Calculations on UMnC2 (uranium manganese carbide) (Pnma, #62) (anion: C) with r²SCAN+rVV10 yield a ΔE_hydrolysis (to CH4) of -3.28 eV per H₂O.